DFT results

We ran r2SCAN+rVV10 on glassy Sb41Te31Se28 (remark: a learned potential made the glass) and found that its mean Born effective charge of antimony is 3.47 e, its mean Born effective charge of selenium is -2.66 e and its mean Born effective charge of tellurium is -2.22 e. We ran r2SCAN+rVV10 on amorphous Ta75Ba13Ge12 oxide (remark: a learned potential made the glass) and found that its mean Born effective charge of barium is 2.92 e, its mean Born effective charge of germanium is 3.91 e, its mean Born effective charge of oxygen is -2.36 e and its mean Born effective charge of tantalum is 5.95 e. When glassy Hf0.8Zr0.11Mg0.09O1.057N0.569 is calculated with r2SCAN+rVV10 (remark: a learned potential made the glass), the mean Born effective charge of hafnium is 4.87 e, the mean Born effective charge of magnesium is 2.25 e, the mean Born effective charge of nitrogen is -3.25 e, the mean Born effective charge of oxygen is -2.64 e and the mean Born effective charge of zirconium is 4.96 e. We ran r2SCAN+rVV10 on glassy Ge28Te45Se10S17 (remark: a learned potential made the glass) and found that its mean Born effective charge of germanium is 2.33 e, its mean Born effective charge of sulfur is -1.90 e, its mean Born effective charge of selenium is -1.57 e and its mean Born effective charge of tellurium is -0.40 e. We ran r2SCAN+rVV10 on glassy Zr0.77Al0.23O1.191N0.463 (remark: a learned potential made the glass) and found that its mean Born effective charge of aluminum is 3.00 e, its mean Born effective charge of nitrogen is -3.14 e, its mean Born effective charge of oxygen is -2.55 e and its mean Born effective charge of zirconium is 4.94 e. When glassy (ZnO)0.74(GeO2)0.26 is calculated with r2SCAN+rVV10 (remark: a learned potential made the glass), the mean Born effective charge of germanium is 3.30 e, the mean Born effective charge of oxygen is -1.92 e and the mean Born effective charge of zinc is 2.10 e. We ran r2SCAN+rVV10 on amorphous As30Si24Te26Se20 (remark: a learned potential made the glass) and found that its mean Born effective charge of arsenic is 0.06 e, its mean Born effective charge of selenium is -1.42 e, its mean Born effective charge of silicon is 1.90 e and its mean Born effective charge of tellurium is -0.69 e. We ran r2SCAN+rVV10 on glassy (ZnO)0.773(In2O3)0.147(Ga2O3)0.08 (remark: a learned potential made the glass) and found that its mean Born effective charge of gallium is 2.85 e, its mean Born effective charge of indium is 3.18 e, its mean Born effective charge of oxygen is -2.07 e and its mean Born effective charge of zinc is 2.10 e.